First-principles data

Compound & Space group & System & Theory & Calculated bandgap energy [eV] & experimental value \\
\hline
ilmenite-type ZnTiO3 & R-3 & +3% biaxial strain in the (0001) plane, other dimensions held & HSEsol & 4.67 & unstrained ZnTiO3 (R-3): band gap = 3.1 eV \\
PbMn2Cl6 & P-31m & - & DFT-HSE06 & 4.15 & - \\